Calculated properties

With r2SCAN, we obtain for the (111) surface plane of orthorhombic Ba$_2$Ge$_3$Pd in Fmmm, orthorhombic an electron work function of 3.08 eV.
Calculations on the (10-10) surface of Zr3Tc2Tl in P-3m1 with r2SCAN yield an electron work function of 3.85 eV.
With r2SCAN, we obtain for the (001) surface of Y4Se3S2 in C2/m an electron work function of 3.45 eV.
With r2SCAN, we obtain for the (102) surface of Zr4ZnSi in P4/mcc an electron work function of 3.44 eV.